Simulation summary

orthorhombic Mo$_{2}$NbS$_{8}$W (space group Pmm2, orthorhombic)
functional: TPSS
remark: doubtful
electronic density of states near the Fermi level (within about 0.4 eV): 0.235 states/eV per atom